Simulation summary

When Pb2Ge3Se5 in R-3m is calculated with PET-MAD-S 1.6 (machine-learned potential), the elastic constant C44 is 46.70 GPa, the Poisson's ratio (Hill average) is 0.259, the longitudinal speed of sound in a polycrystal is 3.784 km/s, the transverse speed of sound in a polycrystal is 2.157 km/s and the elastic Debye temperature is 243.2 K. When Hg3Mg2Te5 in R-3m is calculated with PBEsol, the volume is 26.9 Å³ per atom. We ran HSE06 on InRu4Nb3 in R-3m and found that its volume is 15.6 Å³ per atom. We ran LDA on V2Ta in Fd-3m (with the lattice vectors of TaMo2) and found that its density of states within about 0.2 eV of the Fermi level is 1.923 states/eV per atom. We ran r2SCAN on KInSe2 in R-3m (on the lattice of AgInSe2) and found that its shear modulus (Hill average) is 33.04 GPa, its Young's modulus (Hill average) is 88.70 GPa, its elastic constant C11 is 137.4 GPa, its elastic constant C12 is 70.41 GPa and its elastic constant C13 is 80.65 GPa. When Mg2Cd3STe4 in Cm is calculated with PBEsol+D3(BJ) (remark: doubtful), the hole mass (harmonic mean over directions) is 0.276 m_e. When C12H12Cl12 in P-1 is calculated with SCAN, the calculated band gap is 4.88 eV. When BaCa5O6 in C2/m (+3% biaxial strain in the (001) plane) is calculated with HSE06, the calculated smallest direct gap is 4.914 eV, the energy relative to the unstrained cell is 16.91 meV/atom and the mean in-plane stress, positive in tension is 5.845 GPa.